Calculated properties

According to r²SCAN+rVV10, the reaction O-H* + HfCp(OMe)3 → O-Hf(C5H5)(OMe)2* + MeOH (HfCp(OMe)3 = (cyclopentadienyl)trimethoxohafnium) at a full inhibitor layer of aniline (bound by aniline + OH* → C6H6N* + H2O; 4.2 per nm²) on a-HfO2 slab with 6.7 surface OH per nm² (in-plane cell area 1.19 nm²) (remark: not checked against measurements; a surface atom is drawn up, over an unknown barrier; one patch of a glass that a learned potential made) has a ΔE_rxn (separated reactants → adsorbed products) of 0.76 eV and a reaction energy from the separated reactants to the separated products of 1.40 eV.
According to ωB97M-V//r²SCAN+rVV10, the reaction N-H* + RuCp2 → N-Ru(C5H5)* + CpH (RuCp2 = bis(cyclopentadienyl)ruthenium) on α-cristobalite SiO2(101) with 4.9 NH2 per nm² (1.63 nm² cell) (remark: not checked against measurements; the slab has a lower form; the surface is metastable, as it has a lower form) has a ΔE_rxn (separated reactants → adsorbed products) of 1.29 eV, a reaction energy from the separated reactants to the separated products of 2.32 eV and a reaction energy for desorption of the gaseous product of 1.04 eV.
At the optB88-vdW//r²SCAN+rVV10 level, the reaction SiH3(NiPr2) → SiH2(NiPr2)* + H* (SiH3(NiPr2) = (diisopropylamino)silane) at a full inhibitor layer of aniline (bound by aniline → C6H6N* + ½ H2; 2.7 per nm²) on bare W(110) (1.48 nm² cell) (remark: not checked against measurements) shows a ΔE_rxn (separated reactants → adsorbed products) of -1.33 eV.
According to rev-vdW-DF2//r²SCAN+rVV10, the reaction MoO2Cl2 → MoO2Cl2* (between the inhibitors) at a full inhibitor layer of isopropanol (bound by iPrOH → C3H7O* + ½ H2; 5.0 per nm²), less one molecule per cell, on TiN (100), bare (in-plane cell area 1.78 nm²) (remark: not checked against measurements) has a ΔE_rxn (separated reactants → adsorbed products) of -3.31 eV.
At the optB88-vdW//r²SCAN+rVV10 level, the reaction Ru(EtCp)2 → C14H17Ru* + H* (by C-H scission; Ru(EtCp)2 = bis(ethylcyclopentadienyl)ruthenium) on pristine Ru(10-10) (in-plane cell area 0.92 nm²) (remark: not checked against measurements; its electronic state is in doubt; r2SCAN+rVV10's magnetism here may be an artefact) shows a ΔE_rxn (separated reactants → adsorbed products) of -3.75 eV.
At the rev-vdW-DF2//r²SCAN+rVV10 level, the reaction Cl* + Si3H8 → SiH3* + SiH2(SiH3)Cl on Si0.5Ge0.5(100)-(2×1), with one Cl on each dimer atom (1.22 nm² cell) (remark: not checked against measurements; one random arrangement of the alloy) shows a ΔE_rxn (separated reactants → adsorbed products) of -0.70 eV, a reaction energy from the separated reactants to the separated products of -0.61 eV and a reaction energy for desorption of the gaseous product of 0.09 eV.
At the optB88-vdW//r²SCAN+rVV10 level, the reaction O-H* + Ru(EtCp)2 → O-Ru(EtCp)* + EtCpH (Ru(EtCp)2 = bis(ethylcyclopentadienyl)ruthenium) at a full inhibitor layer of pyridine (bound by pyridine → C5H4N* + H*; 2.0 per nm²), less one molecule per cell, on amorphous MoO3, OH coverage 4.1 nm⁻² (native MoOx model) (in-plane cell area 1.46 nm²) (remark: not checked against measurements; one patch of a glass that a learned potential made) shows a reaction energy from the separated reactants to the separated products of 0.86 eV.
At the ωB97M-V//r²SCAN+rVV10 level, the reaction Ru(tmm)(CO)3 → Ru(tmm)(CO)2* + CO (Ru(tmm)(CO)3 = tricarbonyl(trimethylenemethane)ruthenium) on (0001) surface of β-Si3N4 bearing 6.0 Si-H bonds and 6.0 NH groups per square nanometer (in-plane cell area 1.50 nm²) (remark: not checked against measurements) shows a reaction energy from the separated reactants to the separated products of 0.77 eV.
At the ωB97M-V//r²SCAN+rVV10 level, the reaction [C6H6N]* + GaCl3 → Cl* + [C6H6N]GaCl2 at a full inhibitor layer of aniline (bound by aniline + OH* → C6H6N* + H2O; 4.5 per nm²), less one molecule per cell, on a-Al2O3 slab with 7.2 surface OH per nm² (in-plane cell area 1.11 nm²) (remark: not checked against measurements; one patch of a glass that a learned potential made; the slab has a lower form) shows a reaction energy from the separated reactants to the separated products of 0.35 eV.
According to optB88-vdW//r²SCAN+rVV10, the reaction [C6H6N]* + Ru(tmm)(CO)3 → [C6H6N]Ru(tmm)(CO)2* + CO (Ru(tmm)(CO)3 = tricarbonyl(trimethylenemethane)ruthenium) at a full inhibitor layer of aniline (bound by aniline + OH* → C6H6N* + H2O; 4.3 per nm²), less one molecule per cell, on a-InGaZnO4 slab with 6.9 surface OH per nm² (in-plane cell area 1.16 nm²) (remark: not checked against measurements; a spectator ligand has slipped on or left its metal; one patch of a glass that a learned potential made; the slab has a lower form) has a ΔE_rxn (separated reactants → adsorbed products) of 2.25 eV and a reaction energy from the separated reactants to the separated products of 2.45 eV.
At the rev-vdW-DF2//r²SCAN+rVV10 level, the reaction ZnEt2 → ZnEt* + Et* (ZnEt2 = diethylzinc) at a full inhibitor layer of butanethiol (bound by BuSH → C4H9S* + ½ H2; 5.9 per nm²) on pristine Mo(110) (in-plane cell area 1.54 nm²) (remark: not checked against measurements; the inhibitors move aside, over an unknown barrier) shows a ΔE_rxn (separated reactants → adsorbed products) of 0.67 eV.
According to r²SCAN+rVV10, the reaction [C2H3O2]* + HfCp(OMe)3 → OMe* + [C2H3O2]Hf(C5H5)(OMe)2* (HfCp(OMe)3 = (cyclopentadienyl)trimethoxohafnium) at a full inhibitor layer of acetic acid (bound by AcOH → C2H3O2* + ½ H2; 6.7 per nm²) on pristine Cu(111) (in-plane cell area 1.48 nm²) (remark: not checked against measurements; a product has no bond to the surface, and might desorb; a surface atom is drawn up, over an unknown barrier) has a ΔE_rxn (separated reactants → adsorbed products) of 1.55 eV.